[r2SCAN meta-GGA] MgPt2Zn3Si2 (P3m1): V_zz at the Mg nucleus = -0.44 ×10²¹ V/m², (V_xx − V_yy)/V_zz at the Mg site = 0.00, Mg quadrupolar coupling magnitude = 2.12 MHz, maximum magnesium nuclear quadrupole resonance (NQR) frequency = 0.637 MHz